DFT results

crystal, space group, case, experiment, method, remark, calculated bandgap [eV]
tetragonal MgLi₂GeSe₄, "I4̄2m, tetragonal", -, -, PBEsol+D3(BJ), -, 1.7
orthorhombic BaPbSn₂O₆, "Amm2, orthorhombic", "(001) biaxial strain, ε∥ = +1%, ε⊥ = 0", -, DFT (PBEsol), -, 1.1
hexagonal PbGeTeO₆, "P6̄c2, hexagonal", -, -, mBEEF, -, 2.8
monoclinic Sn₃HfSSe₇, "Cm, monoclinic", "+1% strain along [010], no Poisson relaxation", -, r2SCAN meta-GGA, -, 0.2
monoclinic HfTi₂S₆, "C2/m, monoclinic", -, -, vdW-DF-cx, -, 0.2
rhombohedral Nb₂NiAl₃, "R3̄m, rhombohedral", -, -, HSE06 hybrid DFT, -, 0.0
triclinic InGa₄AsPSb₃, "P1, triclinic", keeping the InAl₄AsPSb₃ lattice, -, MGGAC, -, 1.0
Sr2MoAgO6, C2/m, -, -, DFT-LDA, -, 0.0
Na3BrI2, Imm2, on the lattice of Ag3BrI2, -, HSE06 hybrid DFT, -, 5.1
stannite copper cadmium germanium selenide, -, ε_biax = +2% in the (001) plane, "unstrained Cu2CdGeSe4 (α, stannite type, I-42m): band gap = 1.2 eV", rSCAN, doubtful: the gap is so narrow that the bands may be crossed or inverted, 0.0
tetragonal CoPt₃Al₁₂, "P4/mmm, tetragonal", ε_biax = -2.25% in the (001) plane, -, HSE06 hybrid DFT, -, 0.0
Au6InSn, Cmmm, +2.25% shear strain between [100] and [010], -, r2SCAN meta-GGA, -, 0.0
C16 Al₂Cu, -, uniaxially strained by -1.5% along [100], "unstrained Al2Cu (Al2Cu type, I4/mcm): band gap = 0 eV (a metal, no gap)", DFT-LDA, -, 0.0
rhombohedral K₄CuBr₅, "R3m, rhombohedral", -, -, r2SCAN meta-GGA, -, 1.4
Ba2PtHgN, P4/mmm, -, -, HSE06 hybrid DFT, -, 0.0
triclinic C₁₀H₁₂P₂O₈S₂, "P1̄, triclinic", -, -, HSE06+D3(BJ), -, 4.3
tetragonal Y₂SeO₆, "I4̄2m, tetragonal", keeping the Y₂SO₆ lattice, -, HSE12s, -, 6.3
tetragonal Cs₂MgSnP₂, "P4̄m2, tetragonal", -, -, r2SCAN meta-GGA, -, 0.0
In4GaP4As, R3m, -, -, HSE06 hybrid DFT, -, 0.9
CsLaPb2O6, P4/mmm, -, -, rSCAN, -, 0.0
tetragonal CaGe₄O₄, "I4₁/amd, tetragonal", -, -, HSE06 hybrid DFT, -, 1.2
rhombohedral GaAl₄N₂P₃, "R3m, rhombohedral", ε_biax = -1.6% in the (101̄0) plane, -, HSE06 hybrid DFT, -, 0.5
MgZnSn2P4O16, C2/m, +1.5% biaxial strain in the (001) plane, -, HSE06 hybrid DFT, -, 4.7
cubic MgZn₃Se₄, "P4̄3m, cubic", -, -, HSE06 hybrid DFT, -, 2.6
tetragonal Au₄CuBi₄, "I4̄2m, tetragonal", pressure: 6 GPa, -, HSE06 hybrid DFT, -, 0.0
cubic Sr₂VGeO₆, "Fm3̄m, cubic", +0.75% shear deformation between [001] and [110], -, PBEsol+DMFT, "doubtful: the cells may differ in a second way, such as a distortion that only some of them made, so their differences needn't come from the stated change", 0.5
monoclinic Ca₂Ge₄Se₃S₃, "P2/m, monoclinic", -, -, HISS, -, 1.4
rhombohedral InTlF₆, "R3̄, rhombohedral", keeping the BiTlF₆ lattice, -, HSE06 hybrid DFT, -, 4.3
tetragonal Zr₂RuGe₂, "P4/mbm, tetragonal", "+1% strain along [110], no Poisson relaxation", -, HSEsol, -, 0.0
monoclinic Sn₂Zn₃Se₂Te₃, "C2/m, monoclinic", -, -, DFT-LDA, -, 0.0
La3Au2Pb4, C2/m, -, -, HSEsol, -, 0.0
orthorhombic Mg₅S₃Se₂, "Immm, orthorhombic", -, -, GW (G₀W₀@PBE), -, 3.2